Si–C bond scission in Si(OSiH3)(OH)2–CH3 (low-k SiCOH cluster model) by HF together with H3O⁺ in water, associative mechanism, 3 additional explicit waters, preformed etchant complex at 1 mol/L by ωB97M-V/SMD//B3LYP-D4 (remark: this method missed its lab check) => gas-phase electronic energy component of the Gibbs free energy of activation at 25 °C 59.6 kJ mol⁻¹, implicit-solvent correction to the activation free energy at 25 °C 31.8 kJ mol⁻¹, zero-point correction to the Gibbs free energy barrier at 25 °C 10.8 kJ mol⁻¹, thermal enthalpy part of the Gibbs energy barrier at 25 °C -0.9 kJ mol⁻¹, ΔG‡ − ΔH‡ at 25 °C (entropic term, −TΔS‡) 56.4 kJ mol⁻¹
Ga-Zn-O in the amorphous phase (Ga:Zn at. ratio 2:1), O atom (bonded to 2 Ga and 1 Zn at 1.81 to 2.03 Å), defect-free quenched configuration #7 by r2SCAN with semicore states (remark: such values missed their lab check; a learned potential made the glass) => ¹⁷O C_Q -4.41 MHz
pristine (0001) facet of α-phase Al2O3, F atom (bonded to S, and to Al of the surface) of intact adsorbed SF4, adsorbed at an areal density of 0.73/nm² by HSE06 ΔSCF on r2SCAN+rVV10 geometries (remark: not checked against measurements; partly dissociated, with a bond stretched by over 18%; at best metastable, as a reacted form is lower; less sure, as electrons probably drifted into a level that the hole pulls down) => F 1s core-electron binding energy shift (ΔCEBE) from F attached to S by a bond of 1.66 Å in gaseous SF4 0.04 eV
p(2×2) asymmetric-dimer reconstruction of clean Ge(100), surface Ge atom (bonded to 3 Ge, and to F of the adsorbate; 0.7 Å below the adsorbate-free surface's top heavy atom) beside intact adsorbed WF6, adsorbed at an areal density of 0.78/nm² by r2SCAN+rVV10 (remark: partly dissociated, with a bond stretched by over 18%) => interatomic distance between bonded Ge atoms 2.45 Å, substrate–adsorbate bond distance d(Ge–F) 1.90 Å
InP(110) + 5.4 I/nm² (adsorbed on the bare surface), simulation cell with a 1.47 nm² cross-section parallel to the surface by rev-vdW-DF2//r2SCAN+rVV10 (remark: a rebuilt layer, which a real surface needn't reach; r2SCAN+rVV10 missed its lab check on level shifts) => shift of the vacuum level from the unmodified surface, relative to the potential deep in the slab 0.96 eV
a-InGaZnO (In:Ga:Zn = 3:2:1), O atom (bonded to 2 In, 1 Ga and 1 Zn; to 2 In and 1 Ga without the defect; 3.47 Å from the defect) at an O vacancy holding two H (charge +2; as one H on metal and a hydroxyl; the missing O was bonded to 2 In, 1 Ga and 1 Zn; nearest metals Zn at 1.8 Å, Ga at 1.9 Å, In at 2.8 Å, In at 2.8 Å and In at 3.2 Å) by DFT (r2SCAN) (remark: not checked against measurements; a learned potential made the glass; without the cell's charged background, about 0.2 eV higher per unit of positive charge; with the core hole its sign may differ) => O 1s binding energy shift in the initial-state approximation, relative to the O mean in the pristine film 0.51 eV, defect-induced initial-state shift in the O 1s binding energy of the same atom 0.15 eV
a-InGaZnO (In:Ga:Zn = 1:3:2), Ga atom (bonded to 4 O; 3.57 Å from the defect) at an O vacancy holding two H (charge +2; as one H on metal and a hydroxyl; the missing O was bonded to 1 Ga and 3 Zn; nearest metals Zn at 1.8 Å, Zn at 1.9 Å, Ga at 2.2 Å, Zn at 2.9 Å and Ga at 3.3 Å) by DFT (r2SCAN) (remark: not checked against measurements; a learned potential made the glass; without the cell's charged background, about 0.2 eV higher per unit of positive charge; with the core hole its sign may differ) => Ga 1s binding energy shift in the initial-state approximation, relative to the Ga mean in the pristine film 0.29 eV, defect-induced initial-state shift in the Ga 1s binding energy of the same atom 0.17 eV
interstitial oxygen close to the interface between Al2O3 and GaN(0001), 2.9 Å into the amorphous Al2O3 from interface 2, the N face, (000-1), of GaN against Al2O3, bonded to 2 Al + 1 O at charge 0, bonded to 4 Al at charge -2, Fermi level at the VBM of GaN, against O2 molecules by hybrid DFT (HSE06) (remark: one site in one model; its depth differs with its charge; not checked against measurements) => defect formation energy in charge state -1 2.28 eV, defect formation energy in charge state -2 3.03 eV
In-Zn-O in the amorphous phase (In:Zn at. ratio 1:3), Zn atom (bonded to 4 O; 3.51 Å from the defect) at an O vacancy holding one H (charge -1; as H on metal; the missing O was bonded to 1 In and 3 Zn; nearest metals Zn at 1.9 Å, Zn at 2.1 Å, Zn at 2.1 Å, In at 2.2 Å and Zn at 3.1 Å) by HSE06 on r2SCAN geometries (remark: such values missed their lab check; a learned potential made the glass; it may ionize in a larger cell; metals trap two of the electrons, and in HSE06 such forms are almost never as stable as charge +1) => C_Q(⁶⁷Zn) 18.2 MHz
polar orthorhombic (Pca21) Hf0.25Zr0.75O2 with La on 6.25% of the cation sites and compensating vacancies on 1.56% of the O sites, stress-free, one quasi-random Zr23Hf7La2O63 cell by DFT-LDA (remark: not checked against measurements) => a lattice parameter 5.233 Å, lattice constant b 5.032 Å, lattice constant c 5.067 Å
a 2-atom Mg cluster on Cu(100), lowest form found, unreacted with the surface by RPBE (remark: the same calculation in r2SCAN+rVV10 missed its lab check) => binding energy per atom relative to isolated adatoms (positive = bound) 0.07 eV, binding energy of one atom to the rest of the adsorbed cluster, relative to an isolated adatom (positive if bound) 0.15 eV, E/atom above the bulk metal -0.08 eV, average binding energy per atom of the supported cluster, free-atom reference (positive = bound) 1.41 eV
AlN(10-10) surface with each top-layer Al capped by one NH2 and each top-layer N by one H, band of the symmetric N-H stretch of hydrogen-bonded NH2 bonded to Al (2 modes per cell) at the reacting site after the step N-H* + N-Hf(NH2)3* → (N)2Hf(NH2)2* + NH3 (earlier: HfCl4 binds at N-H and loses Cl as HCl, then NH3 replaces the grafted group's Cl with NH2, releasing HCl (three times)), cell covering 0.9 square nanometres by DFT (PBEsol) (remark: the product may have lower forms) => intensity-weighted harmonic frequency ΣI_iω_i/ΣI_i 3295 cm-1